DFT results

When the gallium-carbon pair (Ga_Si–C_Si) in alpha-quartz SiO2 (P3221) (charge 0, spin 1/2, about C1 symmetry, nucleus: Ga with 4 O at 1.77 to 1.95 Å, part of the defect, 3.55 Å from the atom with the most spin) is calculated with PBEsol on HSE06 geometries (remark: the isotropic part lacks core polarization), the ⁶⁹Ga isotropic hyperfine coupling is 0.10 MHz and the dipolar hyperfine coupling T(⁶⁹Ga) (A∥ = A_iso + 2T) is 0.37 MHz.

We ran rev-vdW-DF2//r2SCAN+rVV10 on the reaction SiH2(g) + H* → SiH3* (insertion in a surface bond) at a surface Si atom at a step's edge on stepped H-terminated 4H-SiC(000-1) surface with bilayer-high steps (surface cell area 2.62 nm²) (remark: not checked against measurements; a structure isn't fully relaxed) and found that its adsorption energy before reaction (negative if bound) is -1.07 eV and its reaction energy ΔE, separated reactants → product is -2.38 eV.

When the Σ73 (830)[001] symmetric tilt grain boundary in fcc Rh is calculated with DFT (PBEsol) (remark: the same calculation in r2SCAN missed its lab check), the E_GB is 1.784 J/m².

We ran r2SCAN meta-GGA on vacancy-mediated aluminum diffusion on the tantalum sublattice in Ta (Im-3m) (path: the lowest for long-range travel) (remark: a rival form or path lies close; the same calculation in PBEsol missed its lab check) and found that its lowest principal value of the elastic dipole difference, saddle point minus orientation-averaged ground state (positive = expansive) is -2.9 eV, its middle eigenvalue of ΔP = P_saddle − ⟨P_ground state⟩, with ⟨ ⟩ the average over orientations (positive for lattice expansion) is 1.9 eV and its largest principal value of the saddle-point elastic dipole tensor relative to the orientationally averaged ground-state dipole tensor (positive for lattice expansion) is 2.2 eV.

When the gas-phase dissociation GaMe2(tBu)⁺ → GaMe2 + tBu⁺ is calculated with ωB97M-V//ωB97X-D3(BJ) (remark: not checked against measurements), the dissociation energy (T = 0 K) is 1.84 eV.

When gas-phase ligand exchange between ScBr3 and AlCl3 to form ScBr2Cl and AlBrCl2 is calculated with ωB97M-V//ωB97X-D3(BJ) (remark: not checked against measurements), the reaction enthalpy ΔH_r (298 K) is 1.6 kJ mol⁻¹, the Gibbs free energy of reaction at 100 °C and 1 bar is -5.9 kJ mol⁻¹, the Gibbs free energy of reaction at 200 °C and 1 bar is -8.0 kJ mol⁻¹, the Gibbs free energy of reaction at 300 °C and 1 bar is -10.0 kJ mol⁻¹ and the Gibbs free energy of reaction at 400 °C and 1 bar is -12.1 kJ mol⁻¹.

We ran DFT (PBEsol) on HfO2 in space group Pca2₁ (No. 29) (+1% biaxially strained (111) film, homogeneous polarization reversal, O ions traversing the metal planes, Pbcm path) (remark: the same calculation in r2SCAN+rVV10 missed its lab check; real films switch at far lower fields) and found that its theoretical intrinsic coercivity from the steepest slope of the polarization-reversal path, forward is 18.4 MV/cm and its intrinsic switching field from the maximum slope of the energy path, backward is 18.3 MV/cm.

We ran transition-state theory on r2SCAN+rVV10 on the reaction Si3H8(g) → SiH(SiH3)2* + H* (dissociative adsorption) at two bonded surface atoms (bare Ge and bare Ge) on otherwise H-saturated Ge(110) (surface cell area 1.36 nm²) (remark: this method missed its lab check on barriers) and found that its log10 of the gas-surface reaction rate in s⁻¹ per free site at a reactant gas pressure of 1 Torr and 300 °C is -1.5, its log10 of the gas-surface reaction rate in s⁻¹ per free site at a reactant gas pressure of 1 Torr and 400 °C is -1.2, its log10 of the gas-surface reaction rate in s⁻¹ per free site at a reactant gas pressure of 1 Torr and 500 °C is -0.9, its log10 of the rate coefficient in s⁻¹ for crossing the barrier out of the adsorbed state at 300 °C is 6.1, its log10 of the rate coefficient in s⁻¹ for crossing the barrier out of the adsorbed state at 400 °C is 7.0 and its log10 of the rate coefficient in s⁻¹ for crossing the barrier out of the adsorbed state at 500 °C is 7.7.

When the gas-phase ion-pair formation e⁻ + ZnCl(dmp) → Zn(dmp)⁺ + Cl⁻ + e⁻ (dmp: 3-dimethylaminopropyl) is calculated with r2SCAN-D4//ωB97X-D3(BJ) (remark: not checked against measurements), the 0 K thermochemical threshold energy is 7.05 eV.

When the gas-phase reaction GeCl3(O2CH) → GeHCl3 + CO2 is calculated with PBE0-D3(BJ), the magnitude of the imaginary vibrational frequency at the first-order saddle point is 555 1/cm, the breaking C-H bond length in the transition state is 1.370 Å, the breaking Ge-O bond length in the transition state is 2.099 Å and the interatomic distance between germanium and hydrogen in the transition state, for the bond that forms is 1.751 Å.

We ran r2SCAN+rVV10 on a freestanding Hf0.5Zr0.5O2 membrane with (011) faces and 4 cation layers, derived from the monoclinic P21/c polymorph (clean surfaces, Hf and Zr occupying alternate lattice planes) (remark: not checked against measurements) and found that its mean cation q_Bader (cation layer 1 from the surface, two-face average) is 2.58 e and its mean cation q_Bader (cation layer 2 from the surface, two-face average) is 2.65 e.

When the reaction CH2CHC(O)CHCHCHC* + O* → CH2CHC(O)CHCCHC* + OH* on Ni(111) is calculated with harmonic transition-state theory on r2SCAN+rVV10//rev-vdW-DF2 (remark: the same calculation in rev-vdW-DF2 missed its lab check on barriers), the 300 °C reverse rate constant per site at unit coverages, log10(k/s⁻¹) is 3.2.

We ran harmonic transition-state theory on rev-vdW-DF2 on the reaction cyclo[C(CH(CH3)2)CH(O)CHC(CH2)CHCH]* + O* → cyclo[C(C(CH3)2)CH(O)CHC(CH2)CHCH]* + OH* on Ru(0001) (remark: this method missed its lab check on barriers) and found that its base-10 logarithm of the per-site forward rate constant in s⁻¹ at 200 °C and unit coverages is -3.3, its base-10 logarithm of the per-site forward rate constant in s⁻¹ at 300 °C and unit coverages is -0.4, its base-10 logarithm of the per-site forward rate constant in s⁻¹ at 400 °C and unit coverages is 1.7 and its 300 °C reverse rate constant per site at unit coverages, log10(k/s⁻¹) is 5.3.

When the reaction GeH4(g) → GeH3* + H* (dissociative adsorption) at two bonded surface atoms (bare Si and bare Si) on otherwise H-saturated Si(110) (surface cell area 1.25 nm²) is calculated with transition-state theory on rev-vdW-DF2//r2SCAN+rVV10 (remark: r2SCAN+rVV10 missed its lab check on barriers), the log10 of the gas-surface reaction rate in s⁻¹ per free site at a reactant gas pressure of 1 Torr and 400 °C is 1.4, the log10 of the gas-surface reaction rate in s⁻¹ per free site at a reactant gas pressure of 1 Torr and 600 °C is 1.8, the log10 of the gas-surface reaction rate in s⁻¹ per free site at a reactant gas pressure of 1 Torr and 800 °C is 2.0, the log10 of the gas-surface reaction rate in s⁻¹ per free site at a reactant gas pressure of 1 Torr and 1000 °C is 2.2, the log10 of the rate coefficient in s⁻¹ for crossing the barrier out of the adsorbed state at 400 °C is 8.8 and the log10 of the rate coefficient in s⁻¹ for crossing the barrier out of the adsorbed state at 600 °C is 9.5.

When the gas-phase ion-pair formation e⁻ + SiCpMe3 → SiCpMe2⁺ + CH3⁻ + e⁻ is calculated with B2GP-PLYP-D3(BJ)//ωB97X-D3(BJ) (remark: not checked against measurements), the 0 K thermochemical threshold energy is 9.36 eV.

We ran rev-vdW-DF2 on SiCl2CH3 adsorbed on Si-terminated ZrSi2(021) (axes c < a < b) and found that its minimum Si-Si bond length between adsorbate and surface is 2.32 Å, its shortest Cl–Zr bond length between adsorbate and surface is 2.95 Å, its C–H bond length in the adsorbate is 1.10 Å, its C–Si bond length in the adsorbate is 1.86 Å and its max. Si-Cl bond length (adsorbate) is 2.14 Å.

We ran optB88-vdW//rev-vdW-DF2 on the reaction HMe-amd* → Me-amd* + H* on Si-terminated CoSi2(111) (HMe-amd: N,N'-dimethylacetamidine, Me-amd: N,N'-dimethylacetamidinate) (remark: the same calculation in rev-vdW-DF2 missed its lab check) and found that its barrier height from the adsorbed reactant to the transition state is 0.91 eV and its E_TS relative to the gas-phase reactant is -0.65 eV.

When a Ga atom (bonded to 4 O; 3.34 Å from the defect) at interstitial H (charge +1; as a hydroxyl; nearest metals In at 2.6 Å, Zn at 2.7 Å, Zn at 2.7 Å, Zn at 2.7 Å and Ga at 3.3 Å) in amorphous InGaZnO4 of low density (5.24 g/cm³) is calculated with r2SCAN meta-GGA (remark: such values missed their lab check; a learned potential made the glass), the ⁷¹Ga quadrupolar coupling constant C_Q is 13.7 MHz and the asymmetry parameter of the nuclear quadrupole interaction is 0.85.

When an O atom (bonded to 1 Ga and 2 Zn; 3.71 Å from the defect) at an O vacancy holding one H (charge -1; as H on metal; the missing O was bonded to 2 In and 2 Zn; nearest metals In at 1.7 Å, Zn at 1.9 Å, Zn at 2.0 Å, Zn at 2.6 Å and Zn at 3.3 Å) in amorphous In-Ga-Zn oxide (In:Ga:Zn = 1:1:2) is calculated with LAK on r2SCAN geometries (remark: such values missed their lab check; a learned potential made the glass; it may ionize in a larger cell; metals trap two of the electrons, and in HSE06 such forms are almost never as stable as charge +1; includes a lasting rearrangement of the glass), the NQCC C_Q for ¹⁷O is 4.01 MHz.

We ran ωB97M-V//ωB97X-D3(BJ) on S atom elimination from WSCl4 upon gas-phase electron capture to leave the WCl4⁻ anion (remark: not checked against measurements; unsure, as CCSD(T) disagrees) and found that its 0 K thermochemical threshold energy is 1.42 eV.

We ran r2SCAN + T-matrix and Boltzmann transport on interstitial Cu in α-Al2O3 (R-3c) (charge +1, no free-carrier scattering, 1e20 defects/cm³, averaged over directions) (remark: this method missed its lab check on dopants that give free carriers; the defect's scattering is probably a little low; rough, as an atom is too loosely held to be harmonic) and found that its κ_L reduction at 300 K is 24 % and its excess thermal resistivity at 300 K is 8.1 m K/kW.

When EtCOOH adsorbed on bare Cu(111) (coverage 1.14 × 10¹⁴ cm⁻², molecular state) is calculated with rev-vdW-DF2, the shortest bond from adsorbate O to surface Cu is 2.10 Å.

When the gas-phase reaction PMe2(SiH3) → PMe2 + SiH3 is calculated with a collision-limit estimate on ωB97M(2)//PBE0-D3(BJ) (remark: not checked against measurements), the upper bound on log10(k∞/s⁻¹) at 200 °C is -13.6, the upper bound on log10(k∞/s⁻¹) at 300 °C is -8.1 and the upper bound on log10(k∞/s⁻¹) at 400 °C is -4.2.

When an extra Cs atom in amorphous Al2O3 (charge +1, mean over cells) is calculated with r2SCAN meta-GGA (remark: a learned potential made the glass), the atoms-in-molecules charge of Cs at the migration TS is 0.78 e, the net spin moment at the migration saddle point is 0 Bohr magnetons, the nearest-neighbor distance of Cs at the transition state of migration is 2.53 Å and the strain energy of the amorphous host at the migration saddle point is 5.32 eV.

When gaseous WO (name: tungsten monoxide) is calculated with PBE0-D3(BJ)//ωB97X-D3(BJ) (remark: the singlet is spin-contaminated, so the true gap is probably about twice this; a ground state's spin is unsure), the S–T gap E_singlet − E_triplet (without ZPVE) is 0.30 eV.

We ran HSE06 on r2SCAN+rVV10 geometries on layered hexagonal (held flat) Zn0.67Mg0.33O with Sr on 8.33% of the cation sites (stress-free, one quasi-random Zn28Mg16Sr4O48 cell) (remark: not checked against measurements) and found that its ΔE relative to wurtzite is 84.8 meV per formula unit.

When polar orthorhombic (Pca21) Hf0.5Zr0.5O2 with Al on 6.25% of the cation sites and compensating vacancies on 1.56% of the O sites ((111) film at +1% biaxial strain, one quasi-random Hf15Zr15Al2O63 cell) is calculated with r2SCAN+rVV10, the Bader charge of Al (average) is 2.59 e, the Bader charge of Hf (average) is 2.73 e, the Bader charge of Zr (average) is 2.69 e and the Bader charge of O (average) is -1.37 e.

We ran RPBE//r2SCAN+rVV10 on the reaction H2(g) → H* + H* (dissociative adsorption; H goes to the Al adatom and H to the N rest atom) at an adatom and the nearest rest atom (bare Al and bare N) on clean AlN(000-1)-(2×2) with Al adatoms (surface cell area 1.00 nm²) (remark: not checked against measurements) and found that its adsorption energy before reaction (negative if bound) is -0.04 eV and its reaction energy ΔE, separated reactants → product is -2.34 eV.

When gaseous Ta(NEt)H3 (name: (ethylimido)trihydridotantalum) is calculated with binary-encounter-Bethe (BEB) theory on Hartree-Fock orbitals with an ωB97M-V threshold (remark: not checked against measurements; Hartree-Fock's electronic state may differ from DFT's), the electron-impact ionisation rate coefficient for Maxwellian electrons at kT = 2 eV is 3.7e-16 m³/s, the electron-impact ionisation rate coefficient for Maxwellian electrons at kT = 3 eV is 3e-15 m³/s, the electron-impact ionisation rate coefficient for Maxwellian electrons at kT = 5 eV is 1.9e-14 m³/s and the electron-impact ionisation rate coefficient for Maxwellian electrons at kT = 10 eV is 9.8e-14 m³/s.

When wurtzite-type AlN with calcium substituted on 4.17% and silicon on 4.17% of the cation sites (cell and ions relaxed to zero stress, single Al44Ca2Si2N48 SQS cell) is calculated with DFT (PBEsol) (remark: not checked against measurements), the a-axis lattice constant is 3.131 Å and the c-axis lattice parameter is 5.008 Å.

When S at the asymmetric 82° grain boundary (-1 3 -2)/(-1 0 1) in C54 TiSi2 (lowest arrangement found, 4.97 solute atoms per nm², with a the shortest axis and c the longest) is calculated with DFT (PBEsol) (remark: not checked against measurements; the solute changed the boundary's structure; a lower structure may exist), the average segregation energy per solute atom relative to the most stable site in bulk TiSi2 (negative if bound) is -2.93 eV.

We ran rev-vdW-DF2 on Mo((CH3)3CN)(N(CH3)2)2 adsorbed on Si-terminated Mo3Si(110) (remark: this method missed its lab check) and found that its E_form using solid Mo and CH4, NH3 and H2 gases as references is 4.82 eV.